Computed values

[r2SCAN+rVV10 shifted to the HSE06 gap] C14H12BrClOS (P1): onset of direct absorption at 1 per μm = 4.52 eV, calculated onset above band gap = 0.04 eV, onset of direct absorption at 10 per μm = 4.55 eV, direct absorption at 589 nm = 0.00 per μm, efficiency of an ideal solar cell 0.5 μm thick by direct absorption = 0.0 %
[r2SCAN+rVV10 shifted to the HSE06 gap] C7H5ON (P-1, no. 2): onset of direct absorption at 1 per μm = 4.13 eV, calculated onset above band gap = 0.07 eV, onset of direct absorption at 10 per μm = 4.19 eV, direct absorption at 589 nm = 0.00 per μm, efficiency of an ideal solar cell 0.5 μm thick by direct absorption = 0.0 %
[r2SCAN+U+rVV10 shifted to the HSE06 gap] KMnAsCl6 (P312): onset of direct absorption at 1 per μm = 4.44 eV, calculated onset above band gap = 0.07 eV, onset of direct absorption at 10 per μm = 4.53 eV, direct absorption at 589 nm = 0.00 per μm, efficiency of an ideal solar cell 0.5 μm thick by direct absorption = 0.0 %
[r2SCAN+rVV10 shifted to the HSE06 gap] C4H12Si (Pnma, no. 62): onset of direct absorption at 1 per μm = 7.28 eV, calculated onset above band gap = 0.07 eV, onset of direct absorption at 10 per μm = 8.17 eV, direct absorption at 589 nm = 0.00 per μm, efficiency of an ideal solar cell 0.5 μm thick by direct absorption = 0.0 %
[r2SCAN+rVV10 shifted to the HSE06 gap] ordered Hg0.5Cd0.5Br2 (P-4m2, no. 115): onset of direct absorption at 1 per μm = 2.88 eV, calculated onset above band gap = 0.03 eV, onset of direct absorption at 10 per μm = 3.61 eV, direct absorption at 589 nm = 0.00 per μm, efficiency of an ideal solar cell 0.5 μm thick by direct absorption = 5.8 %
[r2SCAN+rVV10 shifted to the HSE06 gap] C30H22F10N2O4 (P-1, no. 2): onset of direct absorption at 1 per μm = 3.56 eV, calculated onset above band gap = 0.01 eV, onset of direct absorption at 10 per μm = 3.57 eV, direct absorption at 589 nm = 0.00 per μm, efficiency of an ideal solar cell 0.5 μm thick by direct absorption = 1.0 %
[r2SCAN shifted to the HSE06 gap] CsCuF6Tl (Imma, no. 74): onset of direct absorption at 1 per μm = 3.46 eV, calculated onset above band gap = 0.32 eV, onset of direct absorption at 10 per μm = 3.57 eV, direct absorption at 589 nm = 0.00 per μm, efficiency of an ideal solar cell 0.5 μm thick by direct absorption = 1.3 %
[r2SCAN+rVV10 shifted to the HSE06 gap] C13H18BrNO2 (P21): onset of direct absorption at 1 per μm = 5.27 eV, calculated onset above band gap = 0.07 eV, onset of direct absorption at 10 per μm = 5.30 eV, direct absorption at 589 nm = 0.00 per μm, efficiency of an ideal solar cell 0.5 μm thick by direct absorption = 0.0 %
[r2SCAN+rVV10 shifted to the HSE06 gap] C5H8Cl3MnNO (P21/c, no. 14): onset of direct absorption at 1 per μm = 3.21 eV, calculated onset above band gap = 0.00 eV, onset of direct absorption at 10 per μm = 5.71 eV, direct absorption at 589 nm = 0.00 per μm, efficiency of an ideal solar cell 0.5 μm thick by direct absorption = 2.2 %
[r2SCAN shifted to the HSE06 gap+SOC] F2FrLi (C2/c, no. 15): onset of direct absorption at 1 per μm = 7.55 eV, calculated onset above band gap = 0.06 eV, onset of direct absorption at 10 per μm = 8.51 eV, direct absorption at 589 nm = 0.00 per μm, efficiency of an ideal solar cell 0.5 μm thick by direct absorption = 0.0 %
[r2SCAN shifted to the HSE06 gap] CuF3 (copper trifluoride) (R-3c, no. 167): onset of direct absorption at 1 per μm = 3.83 eV, calculated onset above band gap = 0.10 eV, onset of direct absorption at 10 per μm = 3.86 eV, direct absorption at 589 nm = 0.00 per μm, efficiency of an ideal solar cell 0.5 μm thick by direct absorption = 0.2 %
[r2SCAN shifted to the HSE06 gap] CaMgZn2H8 (P-3): onset of direct absorption at 1 per μm = 4.79 eV, calculated onset above band gap = 0.31 eV, onset of direct absorption at 10 per μm = 4.83 eV, direct absorption at 589 nm = 0.00 per μm, efficiency of an ideal solar cell 0.5 μm thick by direct absorption = 0.0 %